Computed values

Calculations on Ca2F6Sr (space group C2/m, #12) with PBE yield a lattice constant a of 6.909 Å, a lattice constant b of 11.92 Å, a lattice constant c of 3.989 Å, a density of 3.488 g/cm³, a mean distance to the nearest neighbour of 2.407 Å and a mean distance from Sr to its 8 nearest neighbours of 2.497 Å.
Calculations on AsKMg3O3Zn (space group Amm2, #38) with WC yield a volume of 17.3 Å³/atom.
Calculations on a (10-10) film of GaAl (about 8 Å thick ({211} on the underlying cubic axes), with Zn for the outermost Al) with PBEsol (remark: doubtful) yield a density of states within about 0.2 eV of the Fermi level of 0.460 states/eV per atom.
Calculations on Al2As2GaP (space group Imm2, #44) with HSE06@PBE yield a theoretical band gap of 2.16 eV.
Calculations on CoRu3Y2 (space group R-3m, #166) with PBEsol (remark: doubtful) yield a density of states within about 0.4 eV of the Fermi level of 1.247 states/eV per atom and a spin polarisation near the Fermi level of -19.14 %.
With RPBE, we obtain for Pt3Al (space group Pm-3m) a density of states within about 0.2 eV of the Fermi level of 0.661 states/eV per atom and a mean Fermi velocity of 3.873 10⁵ m/s.
Calculations on K3OS2 (space group P3, #143) with PBE+D2 (remark: doubtful: it includes the strain energy of another functional's geometry) yield an energy of mixing from KS and KO in the P-62m structure of -37.65 meV/atom.
Calculations on a sheet of HfZrSeS5 (space group Pm) (2 layers) with PBE+D3(BJ) yield a cleavage energy of 0.40 J/m2.
Calculations on Bi5Ni6Sb (space group R32, #155) with PBE yield a density of states within about 0.4 eV of the Fermi level of 0.607 states/eV per atom.
Calculations on the (110) surface of CoNiSi2 (space group Pmc21) (8.2 Å film) with SevenNet-0 (machine-learned potential) yield a surface energy of 1.26 J/m2.
Calculations on Ba3CdO6Sr2 (space group Pmmm, #47) with PBEsol (remark: doubtful) yield a hole mass (harmonic mean over directions) of 0.854 m_e.
With PBEsol, we obtain for HfO4Sn (010) (space group Cmmm, #65) (13.8 Å thin film) an ionization potential of 7.35 eV.
Calculations on GeMg2N4Sn (space group Pc, #7) with PBE yield a theoretical band gap of 1.82 eV.
Calculations on ordered chalcopyrite zinc tin phosphide (110) (3.9 Å thin film) with LDA yield a surface energy of 0.77 J/m2.
Calculations on S5Ta2 (space group C2/m, #12) with PBE+D3(BJ) (remark: doubtful) yield a density of states within about 0.2 eV of the Fermi level of 0.152 states/eV per atom.
Calculations on BrClNa2 (space group P4/mmm, #123) with PBE yield a volume of 25.2 Å³/atom.
With PBE, we obtain for B2LuO6Ti (space group R-3, #148) a formation energy of -2.87 eV/atom.
With PBE, we obtain for a slab cut parallel to the (10-10) plane of AuPdSn2 (around 15 angstroms thick, outermost tin swapped out for bismuth) a mean distance to the nearest neighbour of 2.761 Å, a height between the outermost atoms of 13.42 Å and a distance from a replaced site to the nearest atom of the rest of the film of 2.838 Å.
Calculations on Cu4MgSn (space group F-43m, #216) with PBE+D3(BJ) yield a density of states within about 0.4 eV of the Fermi level of 0.168 states/eV per atom.
Calculations on a nanosheet of BiSbSnTe4 (space group R3m, #160) (thickness of 2 layers) with r2SCAN+rVV10 yield a cleavage energy of 0.31 J/m2.
With LDA, we obtain for MnP-type chromium phosphide (001) (8.8 Å thin film) (remark: doubtful) a theoretical band gap of 0.00 eV.
Calculations on alpha-lanthanum dicarbide (110) (11.0 Å thin film) with PBE yield a density of states within about 0.2 eV of the Fermi level of 0.368 states/eV per atom.
With MACE-MPA-0 (machine-learned potential), we obtain for AsIn2Sb (11-20) (space group P3m1, #156) (6.8 Å thin film) a surface energy of 0.37 J/m2.
With r2SCAN, we obtain for zinc-blende aluminum arsenide (110) (6.0 Å thin film) an ionization potential of 5.60 eV. When AlAs (F-43m) is measured, the ionisation energy is 6 eV.